| Crystal | Space group | System | Theory | Remark | Result |
|---|---|---|---|---|---|
| hexagonal Laves phase ScRu2 | - | (10-10) top surface, current along [-12-10], single crystal with fully diffuse surfaces | r2SCAN + a Boltzmann size-effect model | not checked against measurements; its bulk resistivity comes from a calculation that missed its lab check | ρ_film (5 nm, 295 K) 87.6 μΩ·cm; ρ_film (10 nm, 295 K) 80.7 μΩ·cm; ρ_film (20 nm, 295 K) 77.3 μΩ·cm |
| C40 niobium disilicide | - | averaged over orientations, single crystal with fully diffuse surfaces | PBEsol + a Boltzmann size-effect model | not checked against measurements; its bulk resistivity comes from a calculation that missed its lab check | ρ_film (5 nm, 295 K) 55.2 μΩ·cm; ρ_film (10 nm, 295 K) 44.8 μΩ·cm; ρ_film (20 nm, 295 K) 39.4 μΩ·cm; ρ_film (50 nm, 295 K) 36.2 μΩ·cm |
| tetragonal tungsten disilicide | - | (111) top surface, current in that plane and perpendicular to [1-10], single crystal with fully diffuse surfaces | r2SCAN + a Boltzmann size-effect model | not checked against measurements; its bulk resistivity comes from a calculation that missed its lab check | ρ_film (5 nm, 295 K) 43.4 μΩ·cm; ρ_film (10 nm, 295 K) 27.7 μΩ·cm; ρ_film (20 nm, 295 K) 18.8 μΩ·cm |
| Ta2Be | I4/mcm | (111) top surface, current along [10-1], single crystal with fully diffuse surfaces | r2SCAN + a Boltzmann size-effect model | not checked against measurements; its bulk resistivity comes from a calculation that missed its lab check | ρ_film (5 nm, 295 K) 43.9 μΩ·cm; ρ_film (10 nm, 295 K) 37.0 μΩ·cm; ρ_film (20 nm, 295 K) 33.7 μΩ·cm |
| SrAu5 | P6/mmm | (10-11) top surface, current along [-12-10], single crystal with fully diffuse surfaces | r2SCAN + a Boltzmann size-effect model | not checked against measurements; its bulk resistivity comes from a calculation that missed its lab check | ρ_film (5 nm, 295 K) 41.7 μΩ·cm; ρ_film (10 nm, 295 K) 32.4 μΩ·cm; ρ_film (20 nm, 295 K) 27.4 μΩ·cm |
| Sc2RuIn | #123 | (101) top surface, current along [010], single crystal with fully diffuse surfaces | r2SCAN + a Boltzmann size-effect model | not checked against measurements; its bulk resistivity comes from a calculation that missed its lab check | ρ_film (5 nm, 295 K) 28.3 μΩ·cm; ρ_film (10 nm, 295 K) 23.6 μΩ·cm; ρ_film (20 nm, 295 K) 20.8 μΩ·cm |
| C40 TaSi2 | P6222 | (10-11) top surface, current along [-12-10], single crystal with fully diffuse surfaces | r2SCAN + a Boltzmann size-effect model | not checked against measurements; its bulk resistivity comes from a calculation that missed its lab check | ρ_film (5 nm, 295 K) 53.4 μΩ·cm; ρ_film (10 nm, 295 K) 45.6 μΩ·cm; ρ_film (20 nm, 295 K) 41.3 μΩ·cm |
| Au2Be | #139 | (100) top surface, current along [010], single crystal with fully diffuse surfaces | r2SCAN + a Boltzmann size-effect model | not checked against measurements; its bulk resistivity comes from a calculation that missed its lab check | ρ_film (5 nm, 295 K) 18.0 μΩ·cm; ρ_film (10 nm, 295 K) 13.1 μΩ·cm; ρ_film (20 nm, 295 K) 10.5 μΩ·cm |
| TiNi2Cu | Pmmn | (110) top surface, current along [001], single crystal with fully diffuse surfaces, with the a axis shorter than b | r2SCAN + a Boltzmann size-effect model | not checked against measurements; its bulk resistivity comes from a calculation that missed its lab check | ρ_film (5 nm, 295 K) 54.5 μΩ·cm; ρ_film (10 nm, 295 K) 41.7 μΩ·cm; ρ_film (20 nm, 295 K) 34.6 μΩ·cm |
| YNi4Si | #65 | (001) top surface, current along [110], single crystal with fully diffuse surfaces, with the a axis shorter than b | r2SCAN + a Boltzmann size-effect model | not checked against measurements; its bulk resistivity comes from a calculation that missed its lab check | ρ_film (5 nm, 295 K) 22.0 μΩ·cm; ρ_film (10 nm, 295 K) 18.0 μΩ·cm; ρ_film (20 nm, 295 K) 15.9 μΩ·cm |
| Ca2MgPt2 | #71 | (110) top surface, current in that plane and perpendicular to [1-11], single crystal with fully diffuse surfaces | r2SCAN + a Boltzmann size-effect model | not checked against measurements; its bulk resistivity comes from a calculation that missed its lab check | ρ_film (5 nm, 295 K) 25.3 μΩ·cm; ρ_film (10 nm, 295 K) 17.9 μΩ·cm; ρ_film (20 nm, 295 K) 13.9 μΩ·cm |
| WRh3 | #194 | (10-11) top surface, current in that plane and perpendicular to [-12-10], single crystal with fully diffuse surfaces | r2SCAN + a Boltzmann size-effect model | not checked against measurements; its bulk resistivity comes from a calculation that missed its lab check | ρ_film (5 nm, 295 K) 36.5 μΩ·cm; ρ_film (10 nm, 295 K) 28.6 μΩ·cm; ρ_film (20 nm, 295 K) 24.6 μΩ·cm |
| WAlB | Cmcm | (001) top surface, current along [100], single crystal with fully diffuse surfaces | r2SCAN + a Boltzmann size-effect model | not checked against measurements; its bulk resistivity comes from a calculation that missed its lab check | ρ_film (5 nm, 295 K) 23.8 μΩ·cm; ρ_film (10 nm, 295 K) 18.2 μΩ·cm; ρ_film (20 nm, 295 K) 15.0 μΩ·cm |
| CaPt5 | #191 | (0001) top surface, current along [11-20], single crystal with fully diffuse surfaces | r2SCAN + a Boltzmann size-effect model | not checked against measurements; its bulk resistivity comes from a calculation that missed its lab check | ρ_film (5 nm, 295 K) 29.2 μΩ·cm; ρ_film (10 nm, 295 K) 25.0 μΩ·cm; ρ_film (20 nm, 295 K) 22.7 μΩ·cm |
| AuAl | #11 | (011) top surface, current along [100], single crystal with fully diffuse surfaces | r2SCAN + a Boltzmann size-effect model | not checked against measurements; its bulk resistivity comes from a calculation that missed its lab check | ρ_film (5 nm, 295 K) 30.5 μΩ·cm; ρ_film (10 nm, 295 K) 24.9 μΩ·cm; ρ_film (20 nm, 295 K) 21.7 μΩ·cm |
| YPd2Si2 | #139 | (111) top surface, current in that plane and perpendicular to [1-10], single crystal with fully diffuse surfaces | r2SCAN + a Boltzmann size-effect model | not checked against measurements; its bulk resistivity comes from a calculation that missed its lab check | ρ_film (5 nm, 295 K) 15.5 μΩ·cm; ρ_film (10 nm, 295 K) 12.6 μΩ·cm; ρ_film (20 nm, 295 K) 11.1 μΩ·cm |
| YPd | #63 | (110) top surface, current in that plane and perpendicular to [001], single crystal with fully diffuse surfaces | r2SCAN + a Boltzmann size-effect model | not checked against measurements; its bulk resistivity comes from a calculation that missed its lab check | ρ_film (5 nm, 295 K) 43.5 μΩ·cm; ρ_film (10 nm, 295 K) 34.5 μΩ·cm; ρ_film (20 nm, 295 K) 29.9 μΩ·cm |
| D022 HfGa3 | #139 | averaged over orientations, single crystal with fully diffuse surfaces | RPBE + a Boltzmann size-effect model | not checked against measurements; its bulk resistivity comes from a calculation that missed its lab check | ρ_film (5 nm, 295 K) 27.0 μΩ·cm; ρ_film (10 nm, 295 K) 20.1 μΩ·cm; ρ_film (20 nm, 295 K) 16.4 μΩ·cm; ρ_film (50 nm, 295 K) 14.2 μΩ·cm |
| CoSn-type NiIn | - | (10-11) top surface, current along [-12-10], single crystal with fully diffuse surfaces | r2SCAN + a Boltzmann size-effect model | not checked against measurements; its bulk resistivity comes from a calculation that missed its lab check | ρ_film (5 nm, 295 K) 69.1 μΩ·cm; ρ_film (10 nm, 295 K) 48.3 μΩ·cm; ρ_film (20 nm, 295 K) 36.2 μΩ·cm |
| Rh2Si | #62 | (100) top surface, current along [010], single crystal with fully diffuse surfaces | r2SCAN + a Boltzmann size-effect model | not checked against measurements; its bulk resistivity comes from a calculation that missed its lab check | ρ_film (5 nm, 295 K) 82.9 μΩ·cm; ρ_film (10 nm, 295 K) 72.8 μΩ·cm; ρ_film (20 nm, 295 K) 67.9 μΩ·cm |
| h-Al2Ti | - | (100) top surface, current along [001], single crystal with fully diffuse surfaces, with the a axis shorter than b | r2SCAN + a Boltzmann size-effect model | not checked against measurements; its bulk resistivity comes from a calculation that missed its lab check | ρ_film (5 nm, 295 K) 43.8 μΩ·cm; ρ_film (10 nm, 295 K) 33.4 μΩ·cm; ρ_film (20 nm, 295 K) 27.7 μΩ·cm |
| C54 TiGe2 | Fddd | (010) top surface, current along [100], single crystal with fully diffuse surfaces, with a the shortest axis and c the longest | r2SCAN + a Boltzmann size-effect model | not checked against measurements; its bulk resistivity comes from a calculation that missed its lab check | ρ_film (5 nm, 295 K) 24.3 μΩ·cm; ρ_film (10 nm, 295 K) 18.7 μΩ·cm; ρ_film (20 nm, 295 K) 15.7 μΩ·cm |
| B19 AuCd | #51 | averaged over orientations, single crystal with fully diffuse surfaces | PBEsol + a Boltzmann size-effect model | not checked against measurements; its bulk resistivity comes from a calculation that missed its lab check | ρ_film (5 nm, 295 K) 14.3 μΩ·cm; ρ_film (10 nm, 295 K) 10.3 μΩ·cm; ρ_film (20 nm, 295 K) 8.18 μΩ·cm; ρ_film (50 nm, 295 K) 6.83 μΩ·cm |
| ZrAu3 | #59 | averaged over orientations, single crystal with fully diffuse surfaces, with the a axis shorter than b | r2SCAN + a Boltzmann size-effect model | not checked against measurements; its bulk resistivity comes from a calculation that missed its lab check | ρ_film (5 nm, 295 K) 47.3 μΩ·cm; ρ_film (10 nm, 295 K) 39.2 μΩ·cm; ρ_film (20 nm, 295 K) 35.2 μΩ·cm; ρ_film (50 nm, 295 K) 32.9 μΩ·cm |